First-principles data

Calculations on Si randomly substituted for Ta in NTa$_{2}$ [No. 164] (5% of Ta sites, equivalent to 3.0 per 100 total lattice sites, no thermal vibrations, isotropic average) with LDA + Kubo-Greenwood on PBEsol geometries (remark: not checked against measurements; many defects may have changed form on relaxing) yield a residual (zero-temperature) resistivity of 38.6 μΩ cm and a residual electrical resistivity normalized by defect concentration of 13 μΩ cm per % of sites.
With LAK on r2SCAN geometries, we obtain for a Zn atom (neighbours O at 1.98, 1.98 and 1.99 Å; nearest metal Ga at 2.90 Å; 1.92 Å from the defect) at an O vacancy holding one H (charge 0; as H on metal; the missing O was bonded to 1 Ga and 2 Zn; nearest metals Ga at 1.8 Å, Zn at 1.9 Å, Zn at 2.1 Å, Zn at 3.2 Å and Zn at 3.2 Å) in amorphous In-Ga-Zn oxide (In:Ga:Zn = 1:1:4) (remark: a learned potential made the glass; this form is never the stable one in HSE06) a l = 0 component of the spin population in the atom's PAW augmentation sphere of 0.024 electrons, a p-projected spin density integrated over the atomic PAW sphere of 0.029 electrons and a d component of the site-projected spin magnetisation (PAW sphere) of 0.013 electrons.
With LAK on r2SCAN geometries, we obtain for a Zn atom (neighbours O at 1.91, 1.94, 2.00 and 2.13 Å; nearest metal Zn at 2.77 Å; 5.2 Å from the defect) at an O vacancy (charge +1; the missing O was bonded to 1 Ga and 3 Zn; nearest metals Ga at 1.9 Å, Zn at 2.5 Å, Zn at 2.6 Å, Zn at 2.7 Å and Ga at 3.6 Å) in amorphous Ga-Zn-O with Ga:Zn = 1:1 (remark: a learned potential made the glass; this form is never the stable one in HSE06) a l = 0 component of the spin population in the atom's PAW augmentation sphere of 0.002 electrons, a p-projected spin density integrated over the atomic PAW sphere of 0.002 electrons and a d component of the site-projected spin magnetisation (PAW sphere) of 0.002 electrons.
Calculations on a Cl atom (bonded to 3 Mo of the surface; one of 2 alike) of reacted TiCl4 (split into Cl2Ti (on Mo and O) and 2 × Cl (on Mo)) on Mo(110) with half a monolayer of O adsorbed at three-fold hollows in a (2×1) pattern (adsorption density 0.89 nm⁻²) with RPBE ΔSCF on r2SCAN+rVV10 geometries (remark: its lab check passed, but had no case like this; other products may be lower) yield an E$_{B}$(Cl 2p3/2) (E$_{F}$ = 0, calibrated to one experimental line) of 198.95 eV.